RPBE on r²SCAN geometries predicts that the point defect Mg_Mo in tetragonal Mo2N (dimolybdenum nitride) (I41/amd, No. 141) (remark: not checked against measurements; the host's order may not be its lowest; the perfect host can distort, which makes this less sure; may not be converged with the cell's size) has a heat of solution of magnesium (references: bulk Mg and bulk Mo) of -0.87 eV.